First-principles data

* Al4CuPt (101) surface (P4/mmm), t_film = 6.7 Å: PBE theoretical bandgap energy 0.0 eV
* PbAs2O6 (11-20) surface (P-31m), t_film = 5.0 Å: HSE06 theoretical bandgap energy 4.9 eV
* TiBr4 (C2/c): GW (G0W0@PBE) theoretical bandgap energy 3.6 eV
* C54 TiGe2 (Fddd), (100) surface, 5.0 Å film: LDA theoretical bandgap energy 0.0 eV; vs experiment: bulk TiGe2 (Fddd): band gap = 0 eV (metallic, no gap)
* HfGeO4 (Cmmm): GLLB-SC theoretical bandgap energy 3.9 eV
* SnSiO4 (Pmn21): PBE theoretical bandgap energy 1.8 eV
* SnGeSi4O12 (C2): PBE+D3 theoretical bandgap energy 3.9 eV
* L10 PdFe (110) surface, t_film = 9.4 Å: PBEsol theoretical bandgap energy 0.0 eV